orthorhombic NbCs3Te2S2 in Fmm2 / r2SCAN+rVV10 shifted to the HSE06 gap / refractive index na at 589 nm 2.25 / refractive index nb at 589 nm 2.55 / refractive index at 589 nm for light polarized along c 2.34
cubic Ni21Ce2B6 in Fm-3m / r2SCAN / ε2 at 0.5 eV excluding the intraband (Drude) term 71 / ε2 at 0.75 eV excluding the intraband (Drude) term 61 / ε2 at 1 eV excluding the intraband (Drude) term 44 / ε2 at 1.25 eV excluding the intraband (Drude) term 44 / ε2 at 1.5 eV excluding the intraband (Drude) term 30 / ε2 at 2 eV excluding the intraband (Drude) term 19